DFT results

Q: What does PBEsol give for an AgBa2Sr(010) slab (space group Pnma) (5.5 Å film)?
A: The γ_surf is 0.40 J/m^2.

Task: estimate the r2SCAN result for W substituting for Ta in SrTa3O6 (space group R3m) (1 in 15).
Answer: a 12.11 Å, unit-cell parameter c 2.824 Å, ⟨d⟩ from the doped site to its 6 NNs 2.120 Å and change in average atomic volume -0.241 %

Task: estimate the LDA result for Co replacing Si (site 3 of 4) in GeSi3 (space group P-4m2) (1 in 24) (remark: doubtful: it includes the strain energy of another functional's geometry).
Answer: substitution energy 1.69 eV

Q: What does LDA give for the (100) surface of Ru2PtCuAl2 (space group Cmmm) (8.3 Å film) (remark: doubtful: it includes the strain energy of another functional's geometry)?
A: The γ_surf is 2.51 J/m^2.

Task: estimate the r2SCAN result for an AsMgPd2(001) slab (space group Cmcm) (10.8 Å film).
Answer: average nearest-neighbor distance ⟨d_NN⟩ 2.544 Å, distance between the top and bottom atomic planes of the slab 9.751 Å and smallest interatomic separation 2.445 Å

Q: What does r2SCAN give for a neutral missing Au atom in AuBa4Rh2Zn (space group P-6m2) (32-atom cell)?
A: The density of states N(E) averaged over approximately E_F ± 0.4 eV is 0.705 states/eV per atom.

Q: What does PBEsol give for a neutral Al vacancy (next to 6 Al, 3 Hf and 3 Nb) in Hf5NbAl2C4 (space group P3m1) (36-atom cell)?
A: The average nearest-neighbor outward relaxation at the defect site is -0.006 Å and the displacement d_max of the most displaced host atom is 0.070 Å.

Task: estimate the PBEsol result for an AlCuFe(100) slab (space group P4/nmm) (5.8 Å film).
Answer: magnetic moment 0.81 μ_B/atom

Task: estimate the BEEF-vdW result for Ge2TaZr2 (space group P4/mbm).
Answer: density of states N(E) averaged over approximately E_F ± 0.4 eV 0.503 states/eV per atom

Q: What does HSE06 give for a PtRhW(110) slab (space group Imm2) (8.9 Å film)?
A: The density of states N(E) averaged over approximately E_F ± 0.2 eV is 0.607 states/eV per atom.

Q: What does PBEsol+D3(BJ) give for Al3GaGe4Se4 (space group Pm)?
A: The electron band mass is 0.12 m₀.

Q: What does PBEsol+DMFT give for ScNiSi (space group Imma)?
A: The calculated energy band gap is 0.00 eV.

Q: What does optPBE-vdW give for Sn substituting for Mg (site 2 of 3) in BaCa2Mg9 (space group C2/m) (1 in 27) (remark: doubtful: it includes the strain energy of another functional's geometry)?
A: The substitution energy is -0.80 eV.

Task: estimate the HSE06 result for CuS2Y (space group Pnma).
Answer: calculated largest energy gap near the Fermi level 2.689 eV and calculated gap between the highest occupied and lowest unoccupied levels 2.689 eV

Q: What does PBEsol give for Ag substituting for Cu in CuNO3 (space group R-3c) (1 in 8)?
A: The calculated largest energy gap near the Fermi level is 0.374 eV and the calculated gap between the highest occupied and lowest unoccupied levels is 0.374 eV.

Q: What does PBEsol give for Au replacing Ni (site 2 of 2) in Cu5Ni3Pt2 (space group P-6m2) (11.1% Au) (remark: doubtful)?
A: The spin polarization ratio near the Fermi energy is -8.61 %, the total magnetic moment per cell is 0.746 μ_B and the largest on-site spin moment is 0.158 μ_B.

Task: estimate the vdW-DF2 result for a MgRu2Sc3(110) slab (space group P4/mmm) (4.5 Å film) (remark: doubtful: it includes the strain energy of another functional's geometry).
Answer: γ_surf 1.35 J/m^2

Task: estimate the r2SCAN+SOC result for an In5Mg4Zn(110) slab (space group P4/mmm) (4.5 Å film) (remark: doubtful).
Answer: density of states N(E) averaged over approximately E_F ± 0.2 eV 0.468 states/eV per atom

Task: estimate the r2SCAN result for neutral interstitial O in Al2Cu9Sc (space group C2/m) (36-atom cell).
Answer: displacement d_max of the most displaced host atom 0.792 Å

Task: estimate the SG4 result for a neutral missing Rh atom in B2LaNRh2 (space group I4/mmm) (30-atom cell, from the pure elements) (remark: doubtful: it includes the strain energy of another functional's geometry).
Answer: ΔE_f 3.25 eV

Q: What does PET-OMAD-S (machine-learned potential) give for Ge replacing Al (4-fold site) in Ag4Al3La2Zn (space group C222) (1 in 9)?
A: The substitution energy is -0.44 eV.

Task: estimate the HSE06 result for Rb2Se2Te (space group Cmc21).
Answer: calculated smallest valence-to-conduction band gap at the same k-point 1.594 eV

Q: What does r2SCAN give for a neutral Pd-on-Cu antisite in CuNiPd6 (space group C2/m) (32-atom cell, from the pure elements)?
A: The ΔE_f is 0.17 eV.

Q: What does PET-OMat-S (machine-learned potential) give for a neutral Pt-on-W antisite in W2RuPt (space group I4/mmm) (32-atom cell, from the pure elements)?
A: The ΔE_f is 0.15 eV.

Q: What does PBEsol give for Ge2Mg2SSe2Te (space group Cm)?
A: The optical absorption threshold at 10 per micron is 1.442 eV, the optical reflectance for 589 nm light is 54.92 %, the refractive index n (λ = 589 nm) is 4.719, the extinction coefficient k at 589 nm is 3.027, the refractive index n (λ = 193 nm) is 1.627 and the extinction coefficient k at 193 nm is 2.075.

Task: estimate the BEEF-vdW result for Au4In3Sb3 (space group P3m1) (remark: doubtful: it includes the strain energy of another functional's geometry).
Answer: formation energy -0.02 eV per atom

Task: estimate the HSE06 result for an AuBiCaSe3(010) slab (space group P21/m) (8.1 Å film).
Answer: calculated energy band gap 1.84 eV

Q: What does r2SCAN give for Pt9CuIn2 (space group P4/mmm)?
A: The optical reflectance for 589 nm light is 67.35 %, the refractive index n (λ = 589 nm) is 2.945, the extinction coefficient k at 589 nm is 4.530, the refractive index n (λ = 193 nm) is 1.710 and the extinction coefficient k at 193 nm is 1.689.

Task: estimate the HSE06 result for Se replacing O (site 3 of 5) in HfO7Sc2Si (space group Cm) (14.3% Se).
Answer: calculated largest energy gap near the Fermi level 4.507 eV and calculated gap between the highest occupied and lowest unoccupied levels 4.507 eV

Task: estimate the HSE06 result for a (100)-oriented slab of Ba2HIO (about 12 Å thick (on the ordered crystal's own axes), with Ca for the outermost Ba).
Answer: calculated energy band gap 4.38 eV

Task: estimate the PBEsol result for a Cu5Ni(010) slab (space group Amm2) (3.8 Å film).
Answer: electron work function 4.61 eV

Q: What does HSE06 give for a CuHfZn(11-20) slab (space group P-6m2) (10.7 Å film)?
A: The calculated energy band gap is 0.00 eV.